First-principles data

CaPt5Sb2 (Immm) by DFT (r2SCAN) → mean Bader charge on calcium atoms 1.48 e, mean Bader charge on platinum atoms -0.58 e, mean Bader charge on antimony atoms 0.70 e
Ru2CoNb (P4/mmm) by DFT (r2SCAN) → mean Bader charge on niobium atoms 1.30 e, mean Bader charge on cobalt atoms -0.15 e, mean Bader charge on ruthenium atoms -0.58 e